{"compound": "wurtzite AlN containing 8.33 at.% indium relative to total cations", "system": "film orientation (0001), +3% biaxial strain, single quasi-random Al44In4N48 supercell, lowest unconstrained path located for switching 48 formula units", "method": "PBEsol", "remark": "not checked against measurements", "switching barrier E_b [meV per formula unit]": 75.7}
{"compound": "Si(111) terminated with one H per outermost Si atom", "system": "etch step (*Si)SiI3 + H(g) → *Si• + SiHI3(g) (H• breaking the last Si-Si back bond), A = 1.15 nm² per surface cell", "method": "HSE06-D3(BJ)//r²SCAN+rVV10", "remark": "not checked against measurements", "ΔE_ads before reaction (negative if bound) [eV]": -0.02, "reaction energy at infinite separation of both reactants and products [eV]": -0.37, "reaction energy before product desorption, relative to the separated reactants [eV]": -1.09, "product desorption energy [eV]": 0.72}
{"compound": "adsorbed tantalum cluster of 4 atoms on clean distorted cubic TaN(100)", "system": "most stable configuration found, no reaction with the surface", "method": "r²SCAN+rVV10", "remark": "this method missed its lab check; rests on an intact structure that is metastable against reacting with the surface; the program warned about an electronic state; the slab's magnetism may be an artefact; a soft, vacancy-free slab, unlike the real crystal", "detachment energy of one atom to an isolated adatom [eV]": 3.07}
{"compound": "HfO2:Sc (6.25 cat%) in the monoclinic P21/c phase with compensating V_O on 1.56% of sites", "system": "lattice-matched to the polar phase's (001) plane under -2% biaxial strain, own minimum-energy orientation, cation disorder from a single Hf30Sc2O63 SQS", "method": "LDA", "remark": "not checked against measurements", "shortest cell edge in the pseudocubic setting [Å]": 4.877, "intermediate edge length of the pseudocubic cell [Å]": 5.071, "longest pseudocubic lattice constant [Å]": 5.298}
{"compound": "CoSi2", "space_group": "Fm-3m", "system": "P on Co's site", "method": "PBEsol", "remark": "not checked against measurements", "E_f − E_f,min for P sites, Co-rich limit bounded by zero native defect formation energy [eV]": 0.88, "E_f − E_f,min for P sites, Si-rich limit bounded by zero native defect formation energy [eV]": 0.00, "formation energy above that of the most favorable P site, for chemical potentials at the middle of their allowed range [eV]": 0.24}
{"compound": "Si(nPr)(OMe)3 adsorbed on α-cristobalite SiO2(101) with 2.4 OSiMe3 and 2.4 OH per nm²", "system": "non-dissociative adsorption, θ = 0.61 nm⁻²", "method": "HSE06-D3//r²SCAN+rVV10", "remark": "not checked against measurements; distant slab atoms move, so it may depend on the cell's size; one of several forms of this termination", "binding energy to the surface (negative if bound) [eV]": -0.76}
{"compound": "gaseous P(SiMe3)Cl2", "method": "PBE0-D3(BJ)", "permanent dipole moment [D]": 2.87, "highest occupied molecular orbital (HOMO) energy [eV]": -6.76, "calculated E_gap (HOMO-LUMO) [eV]": 5.60, "vibrational zero-point energy [kJ mol⁻¹]": 303.0, "absolute entropy at 298 K (standard state) [J/(mol K)]": 447, "ω of the strongest IR band (harmonic) [cm⁻¹]": 864}
{"compound": "gas-phase reaction C6H5NH2 + SiH(NH2)3 → H2 + Si(NH2)3(NHC6H5)", "system": "second reactant: a molecular model of a hydride on nitride; surface modeled: silicon nitride", "method": "ωB97X-D3(BJ)", "H-H distance (new bond in the first product) [Å]": 0.76, "H-H Mayer bond order (new bond in the first product)": 1.00, "length of the new silicon–nitrogen bond in the second reaction product [Å]": 1.73, "Mayer bond order of the new Si-N bond in the second product": 1.07, "Hirshfeld charge at the Si center of the second product [e]": 0.48}
{"compound": "N at the coincidence interface of Ru(0001) with β-Si3N4(0001)", "system": "one solute atom per 1.58 nm², matched at 25:3 surface cells, rotated by 30°, Si3N4 strained by 2.6% and 2.6%", "method": "RPBE", "remark": "the same calculation in r2SCAN missed its lab check; an idealized interface, with no sites tried inside the Si3N4", "Rice-Wang ΔW_sep per solute, solute retained on the cleaved Ru surface (< 0 embrittling) [eV]": -0.84}
{"compound": "gas-phase reaction Ta(vinyl)F4 → TaF4 + vinyl", "method": "a collision-limit estimate on r²SCAN-D4//PBE0-D3(BJ)", "remark": "not checked against measurements", "log10 of the upper-bound first-order rate constant (s⁻¹) in the high-pressure limit at 200 °C": -15.3, "log10 of the upper-bound first-order rate constant (s⁻¹) in the high-pressure limit at 300 °C": -9.3, "log10 of the upper-bound first-order rate constant (s⁻¹) in the high-pressure limit at 400 °C": -5.1}
{"compound": "the gas-phase ligand exchange InCp + Al(CH3)3 → In(CH3) + Al(CH3)2Cp", "method": "PW6B95-D3(BJ)//ωB97X-D3(BJ)", "remark": "not checked against measurements", "ΔH of reaction at 298 K [kJ mol⁻¹]": 100.7}
{"compound": "ferroelectric orthorhombic HfO2", "system": "Se-on-O substitution, substitutional site 4a, first coordination shell 3 × Hf and 1 × O, average site-to-neighbour distance 2.21 Å", "method": "r2SCAN", "remark": "this charge state isn't settled", "distance between Se and its nearest neighbor Hf in the -4 charge state [Å]": 2.45, "off-center displacement of Se (charge state -4) [Å]": 0.41}